Calculated properties

Within HSEsol, a (101) slab of tetragonal GdFe₂B₂ (I4/mmm) (6.7 Å film) is found to have a calculated band gap of 0.00 eV. The (100) surface of HfAgGe2 (P4/nmm) (3.8 Å film) was studied in TASK, where its calculated band gap equals 0.00 eV.